Task: estimate the DFT-HSE06 result for the complex formed by a vacancy on the Zn sublattice and Hf incorporated on the In sublattice in ZnGaInO₄ (P2/m) (Ga and Zn ordered in rows, charge 0, spin 1/2, on the In site with 6 O at a mean 2.19 Å, about C1 symmetry, nucleus: Hf with 7 O at 2.00 to 2.44 Å, part of the defect, 4.31 Å from the atom with the most spin) (remark: this charge is never the stable one; the isotropic part lacks core polarization).
Answer: ¹⁷⁷Hf principal hyperfine coupling constant (smallest in magnitude) -0.14 MHz, intermediate-magnitude principal value of the ¹⁷⁷Hf hyperfine tensor -0.36 MHz and largest-magnitude principal value of the ¹⁷⁷Hf hyperfine tensor -0.43 MHz

Q: What does r²SCAN+rVV10 give for the reaction O-H* + B2H6 → O-BH2* + BH3* + H2 (with further changes of bonds) on methylated amorphous SiO2 (a model of SiOCH), with 2.8 Si-CH3 and 1.4 OH per nm² (1.45 nm² cell) (remark: not checked against measurements; one patch of a glass that a learned potential made; the slab may have a lower form)?
A: The reaction energy including product desorption, relative to the separated reactants, with the surface annealed is 0.17 eV.

Q: What does ωB97M-V//ωB97X-D3(BJ) give for gaseous PtO (name: platinum monoxide) (remark: not checked against measurements)?
A: The vertical IP is 9.63 eV.

Task: estimate the r²SCAN+rVV10 result for a surface Ir atom (bonded to 9 Ir, and to Ti of the adsorbate; level with the adsorbate-free surface's top heavy atom) beside intact adsorbed TiF4 on bare Ir(111) slab (adsorbed at an areal density of 0.98/nm²).
Answer: shortest Ir–Ir bond length 2.67 Å, d_max(Ir–Ir) 2.79 Å and iridium–titanium bond distance to the adsorbate 2.48 Å

Q: What does DFT-r2SCAN give for model 2 of the a-SiO₂/a-InGaZnO₄ interface with a nearby oxygen vacancy (1.3 Å into the amorphous InGaZnO4 from interface 2, total charge +2, reaction: H in the O vacancy + H on a nearby anion → the vacancy + H2) (remark: one path at one site in one model; not checked against measurements)?
A: The activation energy for the reverse reaction, E_a,r is 0.17 eV.

Task: estimate the ωB97M-V//ωB97X-D3(BJ) result for the gas-phase dissociative ionization e⁻ + InCl3(PH3) → InCl2(PH3) + Cl⁺ + 2 e⁻ (remark: not checked against measurements).
Answer: thermodynamic threshold (T = 0 K) 16.92 eV

Q: What does r²SCAN-D4//rev-vdW-DF2 give for the sublimation Al2(OtBu)2(Me)2Cl2(s) → Al2(OtBu)2(Me)2Cl2(g) (molecular solid in P21/c, primitive cell of 2 formula units, assumed to pack like the corresponding gallium compound) (remark: the same calculation in rev-vdW-DF2 missed its lab check on differences between like compounds)?
A: The static-lattice sublimation energy is 89.3 kJ mol⁻¹, the sublimation enthalpy at 298 K from the static energy with a −2RT correction is 84.4 kJ mol⁻¹ and the D4 vdW part of the vibrationless sublimation energy is 56.0 kJ mol⁻¹.

Q: What does transition-state theory on r²SCAN+rVV10 give for the reaction O-H* + Hf(NMe2)4 → O-Hf(NMe2)3* + HNMe2 (Hf(NMe2)4 = tetrakis(dimethylamido)hafnium) at a full inhibitor layer of 1,3-dimethylimidazol-2-ylidene (bound by IMe + H* → C5H9N2*; 0.8 per nm²) on amorphous HfO₂ with 6.7 OH/nm² (supercell area 1.19 nm², p_gas = 10 Pa) (remark: not checked against measurements; one patch of a glass that a learned potential made; with estimated vibrations)?
A: The log10 of the rate constant of the reverse reaction in s⁻¹ at 250 °C is 3.6, the k_B T² d ln k_des/dT for the gaseous product at 250 °C is 0.91 eV, the base-10 logarithm of the Arrhenius A factor for release of the gaseous product from the surface, in s⁻¹, at 250 °C is 19.2, the decadic logarithm of the rate constant for release of the gaseous product from the surface in s⁻¹ at 250 °C is 10.4 and the log10 of the reactive sticking probability at 250 °C is 0.0.